DFT results

formula	symmetry	case	method	remark	result
Rb3Cs3Cd6AsP5	P31m	-	revPBE0	-	computed smallest direct gap 1.542 eV
Ti4InN2S	P-6m2	+2.4% biaxial strain in the (11-20) plane	hybrid DFT (HSE06)	-	cell volume per atom 14 A^3/atom
CsRb2CoO4	I-4m2, no. 119	-	PBE0	-	magnetization M 0.5 Bohr magnetons per atom
SnCd3Se4	I4/mmm, no. 139	in the SnGe3Se4 lattice	DFT (PBEsol)	-	D(E) averaged from about 0.2 eV below to about 0.2 eV above EF 0.184 states/eV per atom
ZrPdPtTl	F-43m, no. 216	-	hybrid DFT (HSE06)	-	D(E) averaged from about 0.2 eV below to about 0.2 eV above EF 0.494 states/eV per atom; average band velocity magnitude at EF 6.000 10⁵ m/s
AgTlBr2Cl2	Cm, no. 8	-	PET-OMat-S+D3(BJ) (machine-learned potential)	-	formation energy -0.8 eV/atom
PbGe2Cl6	C2/m, no. 12	uniaxial [100] strain of -2%	r2SCAN+rVV10	-	average electron effective mass 0.53 m0
C11H24Cl6Al2Te2	P-1, no. 2	-	r2SCAN+rVV10	doubtful	average electron effective mass 4.58 m0